DFT results

With HSE12s, we obtain for LuPd2Au [C2/m] a density of states within about 0.4 eV of the Fermi level of 0.190 states/eV per atom.
Calculations on orthorhombic WSbO4 [Pnc2] with optB88-vdW yield a density of states within about 0.4 eV of the Fermi level of 0.310 states/eV per atom.
With r2SCAN, we obtain for monoclinic CaDyIr2Al [C2] a density of states within about 0.4 eV of the Fermi level of 0.672 states/eV per atom, a spin polarisation near the Fermi level of -31.96 % and a largest spin moment on one atom of 4.889 μB.
Calculations on TiTaNb4N6 [P-6m2] with GAM yield a density of states within about 0.4 eV of the Fermi level of 0.297 states/eV per atom.
Calculations on orthorhombic ordered Ta0.25Nb0.75VAl [Pmm2] with PBEsol yield a density of states within about 0.4 eV of the Fermi level of 0.875 states/eV per atom, a shear modulus (Hill average) of 84.68 GPa, a Young's modulus (Hill average) of 218.5 GPa, a highest zone-centre vibration of the computed cell of 512.2 cm⁻¹, an energy of mixing from TaVAl and NbVAl in the Imma structure of 1.558 meV/atom and a Poisson's ratio (Hill average) of 0.290.
Calculations on Y2AgF8 [C2/m] with HSE12 yield a density of states within about 0.4 eV of the Fermi level of 0.208 states/eV per atom.
Calculations on tetragonal V4WCr [P4/mmm] with LDA yield a density of states within about 0.4 eV of the Fermi level of 1.185 states/eV per atom.
Calculations on TaMo4 [I4/mmm] with HSE12s yield a density of states within about 0.4 eV of the Fermi level of 0.361 states/eV per atom.
Calculations on Ca2NiAuIn4 [Amm2] with HSE06 yield a density of states within about 0.4 eV of the Fermi level of 0.315 states/eV per atom, a shear modulus (Hill average) of 35.84 GPa, a Young's modulus (Hill average) of 89.93 GPa, a highest zone-centre vibration of the computed cell of 193.4 cm⁻¹, an energy of mixing from CaNiIn2 and CaAuIn2 in the Cmcm structure of 7.439 meV/atom and a Poisson's ratio (Hill average) of 0.254.
Calculations on tetragonal BaTi2As2O [P4/mmm] with HISS yield a density of states within about 0.4 eV of the Fermi level of 0.333 states/eV per atom.
Calculations on In2B4As3Bi3 [P3m1] (on the lattice of In2B4As3Sb3) with HSE06 yield a density of states within about 0.4 eV of the Fermi level of 0.024 states/eV per atom.
With HSE06, we obtain for cubic V3Ni [Pm-3n] a density of states within about 0.4 eV of the Fermi level of 0.830 states/eV per atom.
Calculations on monoclinic ordered SrPdAuSi1.5Ge0.5 [C2] with GAM yield a density of states within about 0.4 eV of the Fermi level of 0.431 states/eV per atom and an energy of mixing from SrPdAuSi2 and SrPdAuGe2 in the I-4m2 structure of 2.785 meV/atom.
Calculations on WC-type HfS [P-6m2] with r2SCAN yield a density of states within about 0.4 eV of the Fermi level of 0.100 states/eV per atom and a highest zone-centre vibration of the computed cell of 351.4 cm⁻¹.
With HSE06, we obtain for orthorhombic EuLaZnIn [Imm2] a density of states within about 0.4 eV of the Fermi level of 0.554 states/eV per atom, a spin polarisation near the Fermi level of 17.35 % and a largest spin moment on one atom of 7.022 μB.
With MS-PBEl, we obtain for orthorhombic Ir6Zn3Al2Ga [Immm] (strained +1.2% in shear between [001] and [010]) a density of states within about 0.4 eV of the Fermi level of 0.324 states/eV per atom.
Calculations on orthorhombic ordered TiNbSe0.5S0.5 [Imma] with rVV10 yield a density of states within about 0.4 eV of the Fermi level of 0.670 states/eV per atom.
Calculations on monoclinic V5Mo [P2/m] with N12 yield a density of states within about 0.4 eV of the Fermi level of 1.424 states/eV per atom.
With PBEsol, we obtain for tetragonal PtAu [P4/nmm] ((4,4) superlattice) a density of states within about 0.4 eV of the Fermi level of 0.836 states/eV per atom.
Calculations on hexagonal Ti3GeN2 [P6_3/mmc] with HSE06 yield a density of states within about 0.4 eV of the Fermi level of 0.340 states/eV per atom.
Calculations on Pd3CoAg2 [P4/mmm] with LDA yield a density of states within about 0.4 eV of the Fermi level of 0.824 states/eV per atom, a spin polarisation near the Fermi level of -51.95 % and a largest spin moment on one atom of 1.964 μB.
With PBEsol, we obtain for tetragonal Mo2RuRh3Si2 [I4mm] a density of states within about 0.4 eV of the Fermi level of 0.514 states/eV per atom and a highest zone-centre vibration of the computed cell of 388.2 cm⁻¹.
With HSE06, we obtain for tetragonal Zr4PtAg [P4/mmm] a density of states within about 0.4 eV of the Fermi level of 0.456 states/eV per atom.
With r2SCAN, we obtain for monoclinic BaYZnAg3 [Cc] a density of states within about 0.4 eV of the Fermi level of 0.623 states/eV per atom and a highest zone-centre vibration of the computed cell of 165.2 cm⁻¹.
With PBEsol, we obtain for LuCo [P21/m] a density of states within about 0.4 eV of the Fermi level of 1.090 states/eV per atom and a highest zone-centre vibration of the computed cell of 280.7 cm⁻¹.
Calculations on triclinic Ta2W2Ti [P-1] with LDA yield a density of states within about 0.4 eV of the Fermi level of 1.063 states/eV per atom.
Calculations on tetragonal Ir2ZnZr [I4/mmm] with r2SCAN+SOC yield a density of states within about 0.4 eV of the Fermi level of 0.204 states/eV per atom.
With PBEsol, we obtain for triclinic MnW2Co3Pt3Ni3 [P-1] (remark: doubtful: it relaxed to a cell whose proportions differ from the given one's by over 8%) a density of states within about 0.4 eV of the Fermi level of 0.813 states/eV per atom, a spin polarisation near the Fermi level of 5.33 %, a shear modulus (Hill average) of 130.4 GPa, a Young's modulus (Hill average) of 336.1 GPa, a highest zone-centre vibration of the computed cell of 271.9 cm⁻¹ and a largest spin moment on one atom of 3.576 μB.
With HSE06, we obtain for Sc6In4GaSn [I4/mmm] a density of states within about 0.4 eV of the Fermi level of 0.680 states/eV per atom and a highest zone-centre vibration of the computed cell of 254.9 cm⁻¹.
Calculations on TaVN2 [P-6] with LDA yield a density of states within about 0.4 eV of the Fermi level of 0.288 states/eV per atom.
Calculations on monoclinic La2YRh3C6 [C2] with PBEsol (remark: doubtful: it relaxed to a cell whose proportions differ from the given one's by over 8%) yield a density of states within about 0.4 eV of the Fermi level of 0.222 states/eV per atom, a shear modulus (Hill average) of 71.56 GPa, a Young's modulus (Hill average) of 185.8 GPa, a highest zone-centre vibration of the computed cell of 1414 cm⁻¹, an energy of mixing from YRhC2 and LaRhC2 in the Amm2 structure of 15.04 meV/atom and a Poisson's ratio (Hill average) of 0.298.
With rVV10, we obtain for Re3SnS6Se2 [P3m1] a density of states within about 0.4 eV of the Fermi level of 0.624 states/eV per atom, a shear modulus (Hill average) of 13.61 GPa, a Young's modulus (Hill average) of 37.49 GPa, an elastic constant C11 of 118.1 GPa, an elastic constant C12 of 99.31 GPa and an elastic constant C13 of 11.42 GPa.